crystal & space group & system & experiment & theory & result \\
\hline
Au & Fm-3m & +1.5% uniaxial strain along [111], other dimensions held & unstrained Au (Fm-3m): plasma energy = 9.03 eV, plasma energy = 8.89 eV (Drude fit to optical data) & r2SCAN+D4 & DOS near E$_F$ (about ±0.2 eV) 0.272 states/eV per atom; average electron speed at the Fermi level 14.20 10⁵ m/s; polarization-averaged intraband plasma energy 9.142 eV; in-plane Drude plasma frequency 9.163 eV; Drude plasma energy ħω_p along the c axis 9.100 eV; mean ρ$_0$ × λ over crystal directions 8.486 10⁻¹⁶ Ω m² \\
Cd3SbCl3 & Pm & - & - & r2SCAN & CBM effective mass 0.23 m0 \\